Calculated properties

[SevenNet-l3i5 (machine-learned potential)] WTaGeSi3 (space group P4mm): heat of formation = -0.3 eV/atom
[PET-MAD-S 1.6 (machine-learned potential)] Au-Cu-Sn compound Au2CuSn3 (space group C2/m): heat of formation = -0.1 eV/atom